orthorhombic SnZnSc in Pnma, No. 62, (001) slab, d_slab = 12.3 Å; HSE06 hybrid DFT (remark: doubtful: it includes the strain energy of another functional's geometry); surface energy 1.0 J/m²
hexagonal Mg4Ca3 in P63/m, No. 176, (10-10) slab, d_slab = 8.1 Å; r2SCAN meta-GGA; surface energy 0.6 J/m²
tetragonal Fe4ScSi2 in P42/mnm, No. 136, (001) slab, d_slab = 3.7 Å; HSE06 hybrid DFT (remark: doubtful: it includes the strain energy of another functional's geometry); surface energy 1.6 J/m²
tetragonal Rb2TeO2F4 in I4/m, No. 87, (101) slab, d_slab = 10.2 Å; SevenNet-l3i5 (machine-learned potential); surface energy 0.1 J/m²
tetragonal Nb9Ta in P4/mmm, No. 123, (101) slab, d_slab = 12.8 Å; HSE06 hybrid DFT (remark: doubtful: it includes the strain energy of another functional's geometry); surface energy 2.4 J/m²
Mn2AlO6 in P-31m, (10-10) surface, 4.1 Å film; GGA-PBEsol (remark: doubtful); surface energy 2.1 J/m²
V3Cr2Ru in P4/mmm, (110) surface, 6.2 Å film; HSE06 hybrid DFT (remark: doubtful: it includes the strain energy of another functional's geometry); surface energy 3.5 J/m²
Hf2TiNi2 in Immm, (001) surface, 12.6 Å film; vdW-DF3-opt2 (remark: doubtful: it includes the strain energy of another functional's geometry); surface energy 2.4 J/m²
Ga2Al in P4/mmm, (001) surface, 18.4 Å film; PET-MAD-S 1.6 (machine-learned potential); surface energy 0.7 J/m²
monoclinic In2Ag6Au3 in C2/m, No. 12, (100) slab, d_slab = 8.7 Å; HSE06 hybrid DFT (remark: doubtful: it includes the strain energy of another functional's geometry); surface energy 0.9 J/m²
tetragonal Au5Pd4 in I4/mmm, No. 139, (100) slab, d_slab = 17.0 Å; SevenNet-l3i5 (machine-learned potential); surface energy 1.4 J/m²
tetragonal MnCu4Se4 in I-42m, No. 121, (001) slab, d_slab = 11.1 Å; GGA-PBEsol; surface energy 0.7 J/m²
tetragonal Co2Ti3 in P4/mmm, No. 123, (110) slab, d_slab = 6.2 Å; PET-OMat-S (machine-learned potential); surface energy 1.7 J/m²
monoclinic Cd2Pb2S3Te in Cm, No. 8, (010) slab, d_slab = 4.1 Å; PET-MAD-S 1.6 (machine-learned potential) (remark: doubtful: the cells may differ in a second way, such as a distortion that only some of them made, so their differences needn't come from the stated change); surface energy 0.2 J/m²
tetragonal MoTa7 in I4/mmm, No. 139, (100) slab, d_slab = 9.2 Å; SevenNet-0 (machine-learned potential); surface energy 2.4 J/m²
Fr2WBr6 in Fm-3m, (111) surface, 18.5 Å film; r2SCAN meta-GGA; surface energy 0.1 J/m²
CdZn4S2Te3 in R3m, (11-20) surface, 6.2 Å film; r2SCAN+D3(BJ)+SOC (remark: doubtful: it includes the strain energy of another functional's geometry); surface energy 0.5 J/m²
Ca2MgO3 in Immm, (001) surface, 9.8 Å film; rigid-ion Morse (force field); surface energy 1.5 J/m²
YRh2B2C in I4/mmm, (100) surface, 5.6 Å film; HSE06 hybrid DFT (remark: doubtful: it includes the strain energy of another functional's geometry); surface energy 2.1 J/m²
orthorhombic Cu2GeSe3 in Cmc21, No. 36, (110) slab, d_slab = 11.7 Å; r2SCAN meta-GGA; surface energy 0.3 J/m²
tetragonal SnZnAu2Sr in I-4m2, No. 119, (100) slab, d_slab = 4.4 Å; r2SCAN+SOC (remark: doubtful: it includes the strain energy of another functional's geometry); surface energy 0.8 J/m²
orthorhombic InBaP in Pnma, No. 62, (100) slab, d_slab = 7.6 Å; GGA-PBEsol; surface energy 0.8 J/m²
tetragonal Sc4CNO2 in I4/mmm, No. 139, (100) slab, d_slab = 6.7 Å; MS1 (remark: doubtful: it includes the strain energy of another functional's geometry); surface energy 1.2 J/m²
tetragonal Sn5AuSb4 in I4/mmm, No. 139, (100) slab, d_slab = 8.5 Å; HISS (remark: doubtful: it includes the strain energy of another functional's geometry); surface energy 0.3 J/m²
lithium azide (LiN3) in C2/m, No. 12, (010) slab, d_slab = 11.5 Å; GGA-PBEsol; surface energy 0.2 J/m²
monoclinic BiRhSr in P21/m, No. 11, (010) slab, d_slab = 11.3 Å; HSE06 hybrid DFT (remark: doubtful: it includes the strain energy of another functional's geometry); surface energy 0.9 J/m²
monoclinic V2In2O7 in C2/m, No. 12, (110) slab, d_slab = 5.1 Å; vdW-DF-cx (remark: doubtful: it includes the strain energy of another functional's geometry); surface energy 0.8 J/m²
hexagonal Co in P6/mmm, No. 191, (11-20) slab, d_slab = 9.7 Å; MACE-MPA-0 (machine-learned potential); surface energy 2.2 J/m² [experiment: Co (phase not stated): mean surface energy 2.282 J/m² (high temperature, printed temperature unit doubtful)]
tetragonal Zn2Rh3Mo in P4/mmm, No. 123, (101) slab, d_slab = 10.9 Å; r2SCAN+SOC; surface energy 2.2 J/m²
monoclinic Ca6O5F in C2/m, No. 12, (010) slab, d_slab = 5.1 Å; SevenNet-0 (machine-learned potential); surface energy 1.2 J/m²
tetragonal Al4Cu3Mn in P4/mmm, No. 123, (110) slab, d_slab = 6.2 Å; HISS (remark: doubtful: it includes the strain energy of another functional's geometry); surface energy 1.0 J/m²
orthorhombic CdSrRaSb2 in Cmc21, No. 36, (010) slab, d_slab = 9.4 Å; PET-MAD-S 1.6 (machine-learned potential); surface energy 0.5 J/m²